Computed values

According to PBEsol, the (110) surface of TiAuAl (I4mm) (8.3 Å film) has a specific surface energy of 1.6 J m⁻².
At the WC level, a (001) slab of tetragonal Cu1 Sb1 Ti1 (I4/mmm) (thickness t = 13.4 Å) (remark: doubtful: it includes the strain energy of another functional's geometry) shows a specific surface energy of 0.9 J m⁻².
At the HSE06 level, a (001) slab of tetragonal Ba1 Cu1 Se2 (P4/nmm) (thickness t = 9.4 Å) (remark: doubtful: it includes the strain energy of another functional's geometry) shows a specific surface energy of 0.2 J m⁻².
According to LDA, the (10-11) surface of RhPt2Ga2 (P-3m1) (8.8 Å film) (remark: doubtful: it includes the strain energy of another functional's geometry) has a specific surface energy of 1.7 J m⁻².
According to PBEsol, a (112̄0) slab of trigonal In1 Sn2 Te3 (P3̄m1) (thickness t = 8.8 Å) has a specific surface energy of 0.3 J m⁻².
At the r2SCAN+D4 level, the (11-20) surface of Ga3AlN4 (R3m) (6.3 Å film) shows a specific surface energy of 2.4 J m⁻².
At the PBEsol level, a (100) slab of tetragonal Ag1 I4 Li2 Na1 (I4̄2m) (thickness t = 13.2 Å) shows a specific surface energy of 0.3 J m⁻².
At the HSE06 level, a (101) slab of tetragonal Lu2 Mo1 O6 (I4̄2m) (thickness t = 7.7 Å) shows a specific surface energy of 0.7 J m⁻².
According to HSE06, the (001) surface of AgBO2 (C2/c) (7.6 Å film) has a specific surface energy of 0.5 J m⁻².
At the PBEsol level, a (001) slab of orthorhombic Ge1 Ti1 V1 (Pnma) (thickness t = 12.0 Å) shows a specific surface energy of 2.6 J m⁻².
At the MACE-MPA-0 (machine-learned potential) level, a (010) slab of monoclinic As3 Cu1 Sn2 (Cc) (thickness t = 18.7 Å) shows a specific surface energy of 0.4 J m⁻².
According to PBEsol, a (101) slab of tetragonal Cu1 In4 Ni1 (P4/mmm) (thickness t = 10.7 Å) has a specific surface energy of 1.0 J m⁻².
At the HSE03+SOC level, the (101) surface of IrIn2 (I4/mcm) (8.5 Å film) (remark: doubtful: it includes the strain energy of another functional's geometry) shows a specific surface energy of 0.8 J m⁻².
According to PBEsol+SOC, a (112̄0) slab of rhombohedral Cl6 Mn1 Sn1 Tl2 (R3̄) (thickness t = 3.7 Å) (remark: not the ground state; doubtful: it includes the strain energy of another functional's geometry) has a specific surface energy of 0.2 J m⁻².
According to LDA, a (100) slab of tetragonal Au2 Ba1 Ga1 Ge1 (P4/nmm) (thickness t = 4.6 Å) (remark: doubtful: it includes the strain energy of another functional's geometry) has a specific surface energy of 0.9 J m⁻².
At the PET-OMAD-S (machine-learned potential) level, the (100) surface of SrLa7 (Immm) (9.2 Å film) shows a specific surface energy of 0.6 J m⁻².
At the PBEsol level, a (101) slab of tetragonal B2 C2 Y1 (I4/mcm) (thickness t = 10.6 Å) shows a specific surface energy of 1.9 J m⁻².
At the MACE-MPA-0 (machine-learned potential) level, the (10-10) surface of LaRh2 (P63/mmc) (9.3 Å film) shows a specific surface energy of 1.3 J m⁻².
At the PBEsol level, the (010) surface of Sr2GeO4 (Fddd) (7.8 Å film) shows a specific surface energy of 1.0 J m⁻².
At the PBEsol level, a (100) slab of cubic Ca3 Cu4 Ga4 (I4̄3m) (thickness t = 11.2 Å) shows a specific surface energy of 1.3 J m⁻².
At the r2SCAN level, the (010) surface of Pd4Ag (Immm) (7.8 Å film) shows a specific surface energy of 1.6 J m⁻².
According to HSE06, a (100) slab of tetragonal Al5 Ta4 (I4/mmm) (thickness t = 8.8 Å) (remark: doubtful: it includes the strain energy of another functional's geometry) has a specific surface energy of 2.1 J m⁻².
According to PBEsol, a (100) slab of tetragonal Br1 Cl5 Rb2 Ru1 (I4mm) (thickness t = 10.6 Å) has a specific surface energy of 0.1 J m⁻².
According to PBEsol, a (100) slab of tetragonal Al1 Ba1 Sn1 Zn2 (I4mm) (thickness t = 6.9 Å) has a specific surface energy of 0.8 J m⁻².
According to r2SCAN, the (010) surface of Mg2C3 (C2/m) (11.6 Å film) has a specific surface energy of 0.8 J m⁻².
At the BEEF-vdW level, a (112̄0) slab of rhombohedral Au1 Ba2 N1 (R3m) (thickness t = 7.9 Å) (remark: doubtful: it includes the strain energy of another functional's geometry) shows a specific surface energy of 0.3 J m⁻².
At the PBEsol level, a (101̄0) slab of trigonal Al4 Mg1 Y1 (P3̄m1) (thickness t = 9.5 Å) shows a specific surface energy of 1.1 J m⁻².
According to LDA, the (100) surface of CaNi3Sb2 (C2/m) (14.2 Å film) (remark: doubtful: it includes the strain energy of another functional's geometry) has a specific surface energy of 1.3 J m⁻².
According to PBEsol, the (001) surface of GdTiO3 (Pnma) (5.3 Å film) has a specific surface energy of 1.3 J m⁻².
According to r2SCAN+SOC, a (0001) slab of hexagonal In3 Sc1 Ti3 (P6₃/m) (thickness t = 9.4 Å) (remark: doubtful: it includes the strain energy of another functional's geometry) has a specific surface energy of 1.3 J m⁻².
At the PET-OMAD-S (machine-learned potential) level, a (001) slab of orthorhombic mercury selenide (Pmmn) (thickness t = 12.8 Å) shows a specific surface energy of 0.3 J m⁻².
According to PBEsol, a (110) slab of tetragonal Pd2 V1 Zn1 (P4/mmm) (thickness t = 7.7 Å) has a specific surface energy of 2.0 J m⁻².